GeMoSi2Ti4 (space group No. 44) / hybrid DFT (HSE06) / density of states within about 0.4 eV of the Fermi energy 0.452 states/eV per atom
strontium platinum germanide (Sr2PtGe) (space group No. 160) / DFT (LDA) / incompressibility 34 GPa